DFT results

compound & symmetry & system & method & result & expt. \\
\hline
β-nickel monosulfide & - & - & r2SCAN & formation energy per atom -0.46 eV atom⁻¹ & formation enthalpy = -82 kJ/mol (millerite, 298.15 K) \\
AcCdAsSe & I$\bar{4}$m2 & - & r²SCAN+rVV10 & net magnetic moment μ 0.00 μB per atom & - \\
BaPd2Sn & Pnma & (201) surface & r2SCAN & work function 3.18 eV & - \\
strontium mercury oxide SrHgO$_{2}$ & R$\bar{3}$m & - & HSE06 & calculated band-gap energy 4.02 eV & - \\
Ti$_{3}$Te$_{2}$S$_{4}$ & P$\bar{3}$m1 & - & r²SCAN+rVV10 & formation energy per atom -1.25 eV atom⁻¹ & - \\
cesium platinide & P6$_{3}$/mmc & - & r²SCAN+rVV10 & calculated density 7.08 g/cm³; atomisation energy per atom 2.65 eV atom⁻¹ & - \\
magnesium nickel thorium nitride MgNi$_{4}$Th$_{6}$N$_{11}$ & Immm & - & r²SCAN+rVV10 & calculated density 10.28 g/cm³; energy above the convex hull of competing phases 52 meV per atom; atomisation energy per atom 6.38 eV atom⁻¹; total DOS at the Fermi energy 0.17 per eV per atom & - \\
K2Pd3HfSe6 & R-3m & - & r2SCAN & atomic volume 25.8 Å^3/atom & - \\
vanadium selenide V$_{2}$Se$_{9}$ & C2/c & - & HSE06 & calculated minimum direct band gap 1.74 eV & - \\
Na6O(SO4)2 & Fm-3m & - & r2SCAN & calculated density 2.57 g/cm³; energy above the convex hull of competing phases -13 meV per atom; atomisation energy per atom 4.11 eV atom⁻¹ & - \\
GaV(P2O7)2 & P-1 & - & HSE06 & calculated energy gap including spin-orbit interaction 2.53 eV & - \\
Be2Ga5P5Se2 & R3m & - & HSE06 & atomic volume 19.6 Å^3/atom & - \\
KNa$_{3}$Pt$_{4}$As$_{4}$S$_{8}$ & P1 & - & r²SCAN+rVV10 & formation energy per atom -0.77 eV atom⁻¹ & - \\
Zn$_{11}$SnTe$_{8}$Se$_{4}$ & P1 & - & r²SCAN+rVV10 & elastic modulus 52 GPa & - \\
Ti-Bi compound Ti$_{2}$Bi & I4$_{1}$/acd & - & r2SCAN & site magnetic moment (max.) 1.21 μB; J$_{s}$ 0.00 T; magnitude of the spin polarization at the Fermi level 0.00 % & - \\
mercury cadmium zinc sulfide Hg$_{2}$CdZnS$_{4}$ & P2 & (0 1 0) surface plane & r2SCAN & surface energy 0.19 J/m2 & - \\